{"compound": "the gas-phase abstraction Rh(EtCp)(CO)2 + O → Rh(cyclo[C(CHCH3)CHCHCHCH])(CO)2 + OH", "method": "ωB97X-D3(BJ)", "transition-state entropy relative to the separated reactants at 298 K and 1 bar for the triplet pathway [J/(mol K)]": -129.6, "zero-point correction to the triplet barrier height measured from the separated reactants [kJ mol⁻¹]": -13.9}
{"compound": "Si0.5Ge0.5(100)-2×1 with one H saturating the dangling bond of each dimer atom", "system": "etch step (*Si)SiH3 → *SiH + SiH2(g) (SiH2 leaving; once the site has reacted with 2 H2), at the Si (initially H 1.48/1.48/1.49 Å, Si 2.35 Å) where the 1.48 Å and 2.35 Å bonds break, 1.22 nm² cell area", "method": "r²SCAN+rVV10", "remark": "may include the relief of strain in an etched pit; one random arrangement of the alloy", "Si–H distance of the newly created bond at the product geometry [Å]": 1.49}
{"compound": "Si2N2O", "space_group": "Cmc21", "system": "B on Si's site next to N on O's site, charge +1, spin 1/2, about C1 symmetry, nucleus: Si with 1 O at 1.60 Å and 3 N at 1.69 to 1.83 Å, 2.74 Å from the atom with the most spin", "method": "HSE", "Voronoi atomic spin population ρ [electrons]": 0.015, "l = 0 projected spin population in the atom's PAW sphere [electrons]": 0.004, "spin-up minus spin-down p occupation in the atom's PAW sphere [electrons]": 0.008, "atomic d spin population ρd (PAW sphere) [electrons]": 0.003}
{"compound": "AlP (F-43m) with Se on 6.25% of the P sites (1.5×10²¹ cm⁻³)", "system": "periodic array of neutral dopants, at the undoped r2SCAN lattice, no spin-orbit coupling", "method": "r²SCAN", "remark": "not checked against measurements", "ΔEC on doping, lowest sublevel of the split edge [eV]": -0.269, "spectral weight of the lowest sublevel of the split CBM [%]": 33, "energy of the second-lowest split conduction-band-edge level in the doped crystal relative to the undoped edge [eV]": 0.030, "unfolded spectral weight of the second-lowest component of the split conduction band minimum [%]": 67}
{"compound": "Ca adatom on a free-standing 1H-WSe2 monolayer with a nearest-neighbour Se divacancy in the top layer", "system": "TS for passing through the sheet", "method": "r²SCAN+rVV10", "sheet distortion energy (E_dist) [eV]": 6.66}
{"compound": "4H-silicon carbide", "space_group": "P63mc", "system": "Ga_{Si}-V_{C}, charge-state-specific ground-state geometry", "method": "HSE", "remark": "not checked against measurements", "min eig(Pij), elastic dipole tensor, q = +1, EF − E_VBM = 0 (positive for expansion) [eV]": 0.8, "intermediate principal value of the force dipole tensor (elastic dipole, positive for dilation of the crystal) in the +1 charge state, EF at the valence band top [eV]": 3.4, "largest principal value of the elastic dipole tensor in charge state +1 with the Fermi level at the VBM (positive for lattice expansion) [eV]": 4.7}
{"compound": "gas-phase ligand exchange between GeH4 and SiH2I2 to form GeH3I and SiH3I", "method": "ωB97M-V//ωB97X-D3(BJ)", "remark": "not checked against measurements", "H(TS) − H(separated reactants) at 298 K on the singlet (S = 0) surface [kJ mol⁻¹]": 175.5}
{"compound": "gaseous W(CO)2(N2)", "system": "name: dicarbonyl(dinitrogen)tungsten", "method": "G0W0@ωB97X-D3(BJ)//ωB97X-D3(BJ)", "remark": "not checked against measurements", "IE of occupied level 7, numbered from the top with degenerate levels merged [eV]": 15.1, "IE of occupied level 8, numbered from the top with degenerate levels merged [eV]": 15.8, "IE of occupied level 9, numbered from the top with degenerate levels merged [eV]": 17.5, "IE of occupied level 10, numbered from the top with degenerate levels merged [eV]": 17.8, "IE of occupied level 11, numbered from the top with degenerate levels merged [eV]": 19.6, "IE of occupied level 12, numbered from the top with degenerate levels merged [eV]": 32.9}
{"compound": "clean CoSi2(111) surface with Si–Co–Si trilayer termination", "system": "surface Co atom (bonded to 7 Si, and to Mo of the adsorbate; 0.7 Å below the adsorbate-free surface's top heavy atom) beside intact adsorbed MoCl5, at a coverage of 0.91/nm²", "method": "r²SCAN ΔSCF on r²SCAN+rVV10 geometries", "remark": "its lab check passed, but had no case like this; at best metastable, as a reacted form is lower", "Co 2p3/2 chemical shift referenced to the substrate's own Co 2p3/2 line [eV]": 0.04, "initial-state contribution to the Co 2p3/2 core-level shift relative to the substrate peak [eV]": 0.09, "core-hole screening contribution to the Co 2p3/2 BE shift relative to the substrate signal [eV]": -0.05}
{"compound": "Zr substituting for Ru at the Σ3 (111)[1-10] symmetric tilt grain boundary in RuAl with the CsCl structure", "system": "one impurity atom per 0.62 nm²", "method": "r²SCAN", "remark": "not checked against measurements", "impurity segregation energy at the most favourable site with respect to a substitutional lattice site in bulk RuAl (negative = exothermic) [eV]": -0.26}
{"compound": "reaction Hf(cyclo[CCHCHCHCH])Cp(NH)* → HfCp(NH)* + cyclo[CCHCHCHCH]* on Hf/N-terminated HfN(100)", "method": "harmonic transition-state theory on optB88-vdW//rev-vdW-DF2", "remark": "the same calculation in rev-vdW-DF2 missed its lab check on barriers", "log10 of the rate constant of the forward reaction in s⁻¹ at 200 °C": -0.4, "log10 of the rate constant of the forward reaction in s⁻¹ at 300 °C": 1.8, "log10 of the rate constant of the forward reaction in s⁻¹ at 400 °C": 3.4, "log10 of the reverse rate coefficient in s⁻¹ per surface site at 300 °C, for unit coverages of the reacting species": 9.6}
{"compound": "Ti substituting for Mo at the coincidence interface of tetragonal MoSi2(110) with Ti-terminated TiN(111)", "system": "one solute atom per 0.71 nm², matched at 4:9 surface cells, rotated by 0.1°, TiN strained by 0.9% and 0.6%", "method": "RPBE", "remark": "not checked against measurements; an idealized interface, with no sites tried inside the TiN", "impurity segregation energy at the most favourable site with respect to a substitutional lattice site in bulk MoSi2 (negative = exothermic) [eV]": -0.17}